Simulation summary

DFT-r2SCAN run on Ca2TiPbO6 [Fm-3m, cubic] (remark: without LO-TO splitting) finished: top zone-centre optical mode = 853 cm⁻¹
DFT-r2SCAN run on MgLaCuP2 [P3m1] (remark: without LO-TO splitting) finished: top zone-centre optical mode = 376 cm⁻¹
DFT-r2SCAN run on In2GaAlSb3As [P1, triclinic], ε_biax = +2% in the (001) plane, all other strains zero (remark: without LO-TO splitting) finished: top zone-centre optical mode = 307 cm⁻¹
MS-B86bl run on TiPt5 [Cmmm, orthorhombic] (remark: doubtful: it includes the strain energy of another functional's geometry) finished: E_form = -0.67 eV/atom
PET-OMAD-S (machine-learned potential) run on YPd5Sn [P4/mmm, tetragonal] finished: compression modulus = 135 GPa
PET-OMat-S (machine-learned potential) run on ScInAlN3 [P3m1] finished: mean atomic volume = 11.0 A^3/atom
DFT-HSE06 run on ZrAuGa [P-6m2, hexagonal] finished: computed electronic band gap = 0.00 eV
DFT-r2SCAN run on Al3B2NP4 [R3m, rhombohedral] finished: mean atomic volume = 14.7 A^3/atom
DFT-r2SCAN run on Ta2Nb2AsSb3 [Pmm2, orthorhombic] finished: softest optical mode frequency at q = 0 (negative if unstable) = 52.00 cm⁻¹
MS2 run on Ti2AlCu [P4/mmm, tetragonal], using the Ti2AlAg cell parameters finished: DOS near E_F (about ±0.2 eV) = 0.632 states/eV per atom, ⟨v_F⟩ = 3.883 10⁵ m/s, spin polarization ratio near the Fermi energy = 14.15 %, max. atomic spin moment m_s = 0.624 Bohr magnetons
DFT-PBEsol run on Ca2Zn3O5 [R3m, rhombohedral] finished: hole conductivity effective mass (directional harmonic mean) = 1.001 m_0
DD-r²SCANH run on Ga4NP2As [I-42m, tetragonal], +1.8% shear deformation between [110] and [001] finished: computed direct gap E_g,dir = 1.559 eV
HSE03 run on MgNiCuSn [F-43m, cubic] (remark: without LO-TO splitting) finished: top zone-centre optical mode = 258 cm⁻¹
r²SCAN-L run on ScRhCuAu [Pmmm, orthorhombic], using the ScRhPtAu cell parameters finished: DOS near E_F (about ±0.2 eV) = 0.203 states/eV per atom, ⟨v_F⟩ = 5.432 10⁵ m/s
DFT-HSE06 run on TiAu2 [I4/mmm, tetragonal] finished: DOS near E_F (about ±0.2 eV) = 0.313 states/eV per atom, spin polarization ratio near the Fermi energy = 31.89 %, max. atomic spin moment m_s = 0.732 Bohr magnetons
r²SCAN+D3(BJ) run on 2H-SnS2 [P-3m1, trigonal], at p = 1.5 GPa finished: computed electronic band gap = 1.59 eV [experiment: SnS2 (P-3m1): band gap = 2.28 eV (single crystal, p-type, halogen-free vapor transport, 5% excess sulfur)]